DFT results

Calculations on a neutral vanadium monovacancy in vanadium iron gallium selenide (V3FeGaSe8) (R3m) (periodic cell with 26 atoms) with r²SCAN (remark: doubtful: the cells may differ in a second way, such as a distortion that only some of them made, so their differences needn't come from the stated change) yield a largest shift of a host atom of 0.450 Å. With PBEsol, we obtain for a (0 0 1)-oriented surface of bismuth indium sulfide (BiInS3) (Pnma) (film thickness 19.5 Å) an ionization energy of 5.91 eV. Calculations on the (11-20) surface of hexagonal CsVCl3 (P63/mmc) (10.8 Å film) with HISS (remark: not the ground state) yield a net magnetic moment of 0.60 μB/atom. Calculations on a neutral Sn monovacancy (site 4 of 4) in Sn4GeSi9 (Cm) (periodic cell with 42 atoms) with PBEsol (remark: doubtful: a label or description may not fit the structure that was computed) yield a density of states within about 0.4 eV of the Fermi level of 0.197 states/eV per atom. With MGGAC, we obtain for the (10-10) surface of Zr3Ti3GeSi2 (P-62m) (6.1 Å film) a density of states within about 0.2 eV of the Fermi level of 1.251 states/eV per atom. Calculations on substitutional P on the S site (8-fold site) in neptunium sulfide (NpS2) (P4/nmm) (1 of 16 replaced) with r²SCAN yield a density of states within about 0.4 eV of the Fermi level of 0.791 states/eV per atom, a spin polarisation near the Fermi level of 83.65 %, a net spin moment of the cell of 29.52 μB and a largest spin moment on one atom of 3.515 μB. With Stillinger-Weber (force field), we obtain for HgZn4STe4 (R3m) a lowest optical phonon at the zone centre (negative if imaginary) of 30.46 cm⁻¹. With PET-OMAD-S (machine-learned potential), we obtain for Au4ZnHgGe2S8 (Pm) a highest zone-centre vibration of the computed cell of 370.1 cm⁻¹.